Computed values

r²SCAN run on amorphous InGaZnO4 of low density (5.24 g/cm³), 24 Ga atoms, defect-free, quenched sample 7 (remark: such values missed their lab check; a learned potential made the glass) finished: all-site mean magnitude of C_Q (eQV_zz/h) for ⁷¹Ga = 17.5 MHz, average absolute nuclear quadrupole coupling constant (C_Q) of ⁷¹Ga for the 22 sites with 4-fold oxygen coordination = 17.6 MHz